Calculated properties

AgAuCaSi2 (space group I-4m2, #119) | DFT-r2SCAN | field gradient Vzz (Au) -5.11 ×10²¹ V/m² | field gradient's asymmetry (Au) 0.00 | quadrupole coupling size (Au) 67.5 MHz | highest NQR line (Au) 33.8 MHz | field gradient's asymmetry (Si) 0.29
Al3Co2Fe (space group P4/mmm, #123) | r²SCAN with spin–orbit coupling | magnetic anisotropy constant -0.13 MJ/m³ | magnetic anisotropy energy -0.019 meV per magnetic atom
SrWMnP2 (space group I-4m2) | r²SCAN with spin–orbit coupling | orbital moments (spins along c, Sr) -0.003 μB | orbital moments (spins along c, W) -0.027 μB | orbital moments (spins along [110], Sr) -0.004 μB | orbital moments (spins along [110], W) 0.041 μB
Ag3F6Na (space group Amm2, #38) | r²SCAN shifted to the HSE06 gap | direct absorption at 589 nm 20 per μm
Na4PuS8Tb3 (space group R-3m, #166) | DFT-r2SCAN (remark: 4f levels left out) | formation energy with spin-orbit coupling -2.083 eV/atom
Li2SSe3V2 (space group P3m1, #156) | r²SCAN shifted to the HSE06 gap | direct absorption at 589 nm 30 per μm
Ge4Sb2Te7 (space group R-3m) | r²SCAN+rVV10 | field gradient Vzz (Sb) 0.74 ×10²¹ V/m² | field gradient's asymmetry (Sb) 0.00 | quadrupole coupling size (Sb) 9.78 MHz | highest NQR line (Sb) 2.93 MHz
BS4SbSn (space group P21, #4) | DFT-r2SCAN (remark: signs depend on the cell's orientation) | second-harmonic coefficient (d22) 1.79 pm/V
AgGaS4Zn2 (space group I-42m, #121) | DFT-r2SCAN | hole polaron mass 1.3 m_e
Ag2AuBaZn (space group Imm2, #44) | DFT-r2SCAN | field gradient Vzz (Au) -12.9 ×10²¹ V/m² | field gradient's asymmetry (Au) 0.28
AlBaCr2O8 (space group P1, #1) | r²SCAN+U | energy above hull 80 meV/atom | density 3.92 g/cm³
Bi2Te2S/In2Se3-tet van der Waals heterostructure | HSE06 with a spin-orbit shift | theoretical lower sheet's gap 1.504 eV | theoretical upper sheet's gap 0.576 eV
As2O6S (space group P21212, #18) | r²SCAN+rVV10 | rms displacement along one axis at 298 K (As) 0.122 Å | rms displacement along one axis at 298 K (S) 0.128 Å | rms displacement along one axis at 298 K (O) 0.156 Å
Ag2BiCa2Sb (space group Pm, #6) | r²SCAN+rVV10 | states at Fermi level with spin-orbit coupling 0.017 per eV per atom
Cl6Cs2Pb (space group Fm-3m, #225), holes in the valence band | HSE06 with spin–orbit coupling | highest power factor over relaxation time (300 K) 20 ×10¹⁰ W/(m K² s) | highest power factor over relaxation time (600 K) 31 ×10¹⁰ W/(m K² s) | highest power factor over relaxation time (900 K) 37 ×10¹⁰ W/(m K² s)
IrLi8O6 (space group R-3, #148) | DFT-r2SCAN | sizes of spin moments (with spin-orbit coupling, Ir) 0.03 μB
alpha-CuN3, on the r2SCAN structure | G₀W₀@HSE06 | theoretical band gap 3.41 eV; vs measured: band gap 4.17 eV
scheelite SrWO4 (space group I41/a), interstitial W | r²SCAN with HSE06 band edges (remark: further charges may be stable) | emission width at 300 K (electron capture at charge +3) 0.59 eV
O3PdS (space group P21/m, #11), at 600 K | r²SCAN+rVV10 | lattice thermal conductivity (a) 1.7 W/(m K) | lattice thermal conductivity (b) 7.4 W/(m K) | lattice thermal conductivity (c) 4.2 W/(m K)
NiAu2GaO4 (space group P-3m1) | DFT-r2SCAN | Curie Weiss temperature 114 K
FOY (space group Pnma, #62), antisite O on the F sublattice (O_F), in the growth that favours it most | r²SCAN with HSE06 band edges | formation energy with Fermi level in mid gap -0.53 eV
B2Ir3Sm (space group P6/mmm, #191), negative charge carriers (e⁻) | DFT-HSE06 | Seebeck coefficient at 900 K (doping 1e+18 per cm³) -15 μV/K | Seebeck coefficient at 900 K (doping 1e+19 per cm³) -15 μV/K | Seebeck coefficient at 900 K (doping 1e+20 per cm³) -15 μV/K | Seebeck coefficient at 900 K (doping 1e+21 per cm³) -16 μV/K
CdPd3O4 (space group Pm-3n), holes | HSE06 with spin–orbit coupling | Seebeck coefficient at 900 K (doping 1e+18 per cm³) -47 μV/K | Seebeck coefficient at 900 K (doping 1e+19 per cm³) 15 μV/K | Seebeck coefficient at 900 K (doping 1e+20 per cm³) 316 μV/K | Seebeck coefficient at 900 K (doping 1e+21 per cm³) 209 μV/K
CuLiPu2S5 (space group Cmc21, #36) | DFT-r2SCAN | mean Bader basin volume (Li) 3.4 Å³ | mean Bader basin volume (Cu) 11.7 Å³ | mean Bader basin volume (Pu) 18.8 Å³ | mean Bader basin volume (S) 23.2 Å³
CrFe14Mn (space group Cmmm, #65) | r²SCAN with spin–orbit coupling | magnetic anisotropy constant 0.092 MJ/m³ | magnetic anisotropy energy 0.0069 meV per magnetic atom | magnetic anisotropy field 0.10 T | magnetic hardness parameter 0.15 | bound on the energy product 176 kJ/m³
PbS(111) (Fm-3m) covered by MoO2(100) (P42/mnm) | r²SCAN+rVV10 with HSE06 band edges (remark: this method failed a lab check: a barrier's change between two metals on one substrate) | electron barrier 0.52 eV
α-AuSe | r²SCAN with spin–orbit coupling (remark: The undoped crystal's own electrons and holes change the coefficient by 10 μV/K or more up to 10²¹ per cm³ at 300 K, up to 10²¹ at 600 K and up to 10²¹ at 900 K, and the second set's often at heavier doping and lower temperature too. Those values, of which some even have their sign reversed, hang on the overlap, and on giving electrons and holes the same relaxation time. r2SCAN can close a real gap. HSE06 gives these bands no gap) | undoped Seebeck coefficient (third, 300 K) 7 μV/K
YCoRh (space group Imma) | r²SCAN with spin–orbit coupling | orbital moments (spins along c, Y) -0.010 μB | orbital moments (spins along c, Rh) 0.026 μB | orbital moments (spins along a, Y) -0.009 μB | orbital moments (spins along a, Rh) 0.037 μB
Ga2Pt2SrZr (space group P-3m1, #164) | DFT-r2SCAN | field gradient Vzz (Pt) 33.3 ×10²¹ V/m² | field gradient's asymmetry (Pt) 0.00
Ag2AlMnSe4 (space group I-4, #82) | r²SCAN with spin–orbit coupling | magnetic anisotropy constant 0.023 MJ/m³ | magnetic anisotropy energy 0.028 meV per magnetic atom
BaGa2O4 (space group Cc, #9) | DFT-r2SCAN | rms displacement at 298 K (Ba, a) 0.106 Å | rms displacement at 298 K (Ba, b) 0.122 Å | rms displacement at 298 K (Ba, c) 0.087 Å | rms displacement at 298 K (Ga, a) 0.092 Å | rms displacement at 298 K (Ga, b) 0.088 Å | rms displacement at 298 K (Ga, c) 0.083 Å
YZrRuIr (space group P4mm), 193Ir Mössbauer spectrum | DFT-r2SCAN | quadrupole splitting (Ir) -1.45 mm/s | field gradient Vzz (Ir) -9.43 ×10²¹ V/m² | field gradient's asymmetry (Ir) 0.00